We ran DD-PBE0 on HSE06 geometries on the complex formed by substitutional O on the C site and a C vacancy in β-SiC (3C polytype, charge +1, spin 1/2, about Cs symmetry, nucleus: Si with 4 C at 1.88 to 1.89 Å, 3.05 Å from the atom with the most spin, mean of 2 alike) and found that its site spin magnetisation (Voronoi-cell integration) is 0.014 electrons.

We ran RPBE ΔSCF on r2SCAN+rVV10 geometries on a surface W atom (bonded to 10 W, and to N of the adsorbate; level with the adsorbate-free surface's top heavy atom; one of 4 alike) beside reacted NO (split into N (on W) and O (on W)) on bare (110)-oriented tungsten surface (coverage 0.88 × 10¹⁴ cm⁻²) (remark: its lab check passed, but had no case like this; other products may be lower) and found that its W 4f7/2 core-level binding energy relative to EF (calibrated against one experimental peak) is 31.40 eV and its W 4f7/2 binding energy shift relative to the substrate peak is 0.01 eV.

When the reaction Si-H* + MoO2Cl2 → Si-MoO2Cl* + HCl (ligand exchange on a hydrogen-ended surface) on Si(110), with one H on each top Si atom (lateral cell area of 1.25 nm²) is calculated with transition-state theory on HSE06-D3(BJ)//r2SCAN+rVV10 with a ωB97M-V cluster correction (remark: not checked against measurements), the log₁₀ of the first-order rate constant for reaction from the adsorbed state, in s⁻¹, at 300 °C is -3.6 and the log₁₀ of the first-order rate constant for reaction from the adsorbed state, in s⁻¹, at 400 °C is -1.2.

We ran harmonic transition-state theory on rev-vdW-DF2 on the reaction Rh(acac)(cod)* → Rh(cod)* + acac* on Rh(111) (acac: acetylacetonate, cod: 1,5-cyclooctadiene) (remark: this method missed its lab check on barriers) and found that its log10 kf(200 °C) in s⁻¹ is 10.0, its log10 kf(300 °C) in s⁻¹ is 10.7, its log10 kf(400 °C) in s⁻¹ is 11.2, its log10 of the reverse rate constant in s⁻¹ at 300 °C, per site at unit coverages is 9.4 and its log10 of the reactive sticking probability at 300 °C is 0.0.

When the reaction Me-amd* → CH3NC(CH3)NCH2* + H* on Al/Sc-terminated Al3Sc(111) (Me-amd: N,N'-dimethylacetamidinate) is calculated with harmonic transition-state theory on rev-vdW-DF2 (remark: this method missed its lab check on barriers), the log10 kf(200 °C) in s⁻¹ is 3.5, the log10 kf(300 °C) in s⁻¹ is 5.1, the log10 kf(400 °C) in s⁻¹ is 6.3 and the log10 of the reverse rate constant in s⁻¹ at 300 °C, per site at unit coverages is 2.8.

We ran LAK on r2SCAN geometries on an O atom (bonded to 1 In, 1 Ga and 2 Zn at 1.83 to 2.18 Å) in amorphous InGaZnO4 (cooled at 270 K/ps) (defect-free, quenched sample 2) (remark: such values missed their lab check; a learned potential made the glass) and found that its C_Q (e²qQ/h) of ¹⁷O is 2.72 MHz.

When the gas-phase dissociative ionization e⁻ + SiMeF3 → SiF3 + CH3⁺ + 2 e⁻ is calculated with r2SCAN-D4//ωB97X-D3(BJ) (remark: not checked against measurements), the thermochemical threshold at 0 K is 14.20 eV.

When polar orthorhombic (Pca21) HfO2 ((001) film at -2% biaxial strain, uniform polarization reversal with the polar and spacer layers swapping roles) is calculated with PBEsol (remark: the same calculation in r2SCAN+rVV10 missed its lab check; real films switch at far lower fields), the homogeneous-switching coercive field from the path's steepest slope, forward is 20.7 MV/cm and the backward-switching intrinsic Ec, from the steepest gradient of the energy–polarization path is 20.2 MV/cm.

We ran scalar-relativistic MP2 on the isolated neutral Ar–Br diatomic system (vs. Ecm, classical scattering on the repulsive part of V(r), lowest state found) (remark: not checked against measurements) and found that its transport cross-section σtr at E = 100 eV is 4.09 Å², its transport cross-section σtr at E = 300 eV is 2.39 Å² and its transport cross-section σtr at E = 1000 eV is 1.14 Å².

We ran rev-vdW-DF2//r2SCAN+rVV10 on the reaction Zr* + 4 F* + PMe3(g) → Zr vacancy + ZrF4(PMe3)(g) at a top Zr atom (originally bonded to 6 F) on (-111) face of β-ZrF4 (A = 1.80 nm² per surface cell) (remark: not checked against measurements) and found that its overall energy of reaction per atom etched is 1.23 eV.

When an H atom (neighbours Zn at 1.70 Å (which has 4 O), Zn at 1.82 Å (4 O), In at 2.33 Å (4 O); nearest O at 2.59 and 2.76 Å) at an O vacancy holding one H (charge 0; as H on metal; the missing O was bonded to 2 In and 1 Zn; nearest metals In at 2.0 Å, In at 2.0 Å, Zn at 3.0 Å, Zn at 3.3 Å and In at 3.7 Å) in amorphous ternary oxide containing indium and zinc in a mole ratio of 2 to 1 is calculated with LAK on r2SCAN geometries (remark: a learned potential made the glass; it may ionize in a larger cell; this form is never the stable one in HSE06), the integrated s spin density within the atom's PAW sphere is 0.012 electrons.

We ran r2SCAN on Si at the Σ5 (310)[001] symmetric tilt grain boundary in fcc Ir (substituting for Ir 2.3 Å from the boundary plane, one solute atom per 0.94 nm²) (remark: this method missed its lab check) and found that its E_seg relative to a substitutional site in bulk Ir (negative if bound) is -0.24 eV.